Formula	Symmetry	System	Theory	Remark	Result
Ti4CrPd3	P4/mmm	(110) surface, 8.3 Å film	r2SCAN meta-GGA	-	density of states within about 0.2 eV of the Fermi energy 0.821 states/eV per atom; degree of spin polarisation around EF 3.94 %; largest single-site spin moment (m_max) 3.135 μ_B
Hf2TiGe2	C2/m	-	MACE-MPA-0 (machine-learned potential)	-	volume 18.2 A^3/atom
Hf2Ti3N4	P-3m1	manganese-for-titanium substitution (MnTi) (3-fold site), 1 in 12	HSE06 hybrid DFT	doubtful	net spin magnetic moment per cell 1.663 μ_B
ZrIrP	P31m	ruthenium-for-iridium substitution (RuIr), 1 in 9	HSEsol	-	density of states within about 0.4 eV of the Fermi energy 0.368 states/eV per atom
Y2Sc2AlN5	C2/m	-	PET-OMAD-S (machine-learned potential)	-	lowest zone-center optical phonon frequency (negative if imaginary) -121.8 cm^-1
Pb4SnS5	C2/m	(010) surface, 4.1 Å film	DFT-LDA	doubtful: it includes the strain energy of another functional's geometry	surface energy 0.34 J m⁻²
Ca4In3 (11-20)	R-3	14.5 Å film	r2SCAN+D3(BJ)	-	work function Φ 2.91 eV
Ag3Al5	P2/m	neutral interstitial aluminum (Al_i), 32-atom cell, Ag-rich	SevenNet-l3i5 (machine-learned potential)	-	formation energy E_f 1.67 eV
Pd3NiCu2 (1 1 0)	P4/mmm	8.3 Å film	HSE06 hybrid DFT	-	density of states within about 0.2 eV of the Fermi energy 0.217 states/eV per atom; degree of spin polarisation around EF -20.63 %; largest single-site spin moment (m_max) 1.555 μ_B
barium cuprate	P3121	-	MACE-MPA-0 (machine-learned potential)	without LO-TO splitting	highest optical phonon frequency at Γ 543 cm^-1
RuCo2Ni2Al5	Cm	(11-20) surface, 6.1 Å film	GGA-PBEsol	-	surface energy 2.13 J m⁻²
alpha-La2W2O9	-	rhodium-for-tungsten substitution (RhW) (6-fold site), 1 in 4	GGA-PBEsol	-	net spin magnetic moment per cell 3 μ_B; largest single-site spin moment (m_max) 1.096 μ_B
LaYAuZn (1 1 0)	P4mm	10.2 Å film	PET-MAD-S 1.6 (machine-learned potential)	-	surface energy 0.94 J m⁻²
Mn5Ni	P-62m	-	r2SCAN meta-GGA	-	density of states within about 0.4 eV of the Fermi energy 1.206 states/eV per atom
La2ZnGa3Al4	P-4m2	-	r2SCAN meta-GGA	-	density of states within about 0.4 eV of the Fermi energy 0.371 states/eV per atom
In2Ga2PAs3	Pm	nitrogen-for-arsenic substitution (NAs) (site 6 of 6), 1 in 12	HSE06 hybrid DFT	-	theoretical energy of the lowest unoccupied state relative to the highest occupied state 0.028 eV
Mg8Ag2In (0 1 0)	Imm2	14.2 Å film	GGA-PBEsol	doubtful	density of states within about 0.2 eV of the Fermi energy 0.451 states/eV per atom
PtAg3	P-6m2	-	GGA-PBEsol	-	density of states within about 0.4 eV of the Fermi energy 0.341 states/eV per atom; G_Hill 50.25 GPa; E_VRH 136.0 GPa; C11 253.0 GPa; C12 129.6 GPa; C13 96.54 GPa
Al2Ge2O7	P21/m	neutral O vacancy (site 5 of 5), 44-atom cell, from the pure elements	r2SCAN meta-GGA	-	formation energy E_f 4.19 eV
Mg2Zn3S2Te3	R3m	-	SevenNet-l3i5 (machine-learned potential)	-	volume 27.3 A^3/atom
sulphotsumoite (Bi3Te2S)	-	platinum-for-bismuth substitution (PtBi) (next to 3 S), 1 in 18	rev-vdW-DF2	doubtful: it includes the strain energy of another functional's geometry	substitution energy 1.39 eV
SrAu2ZnSn	I-4m2	copper-for-zinc substitution (CuZn), 1 in 5	DFT-LDA	-	density of states within about 0.4 eV of the Fermi energy 0.439 states/eV per atom
BaGaGeH	P3m1	neutral H vacancy, 36-atom cell, from the pure elements	r2SCAN meta-GGA	-	formation energy E_f 0.65 eV
Ca2LaAg2Ge2	-	(11-20) film, about 11 Å thick (on the ordered crystal's own axes), with Li for the outermost Ag	vdW-DF-cx	-	density of states within about 0.2 eV of the Fermi energy 0.474 states/eV per atom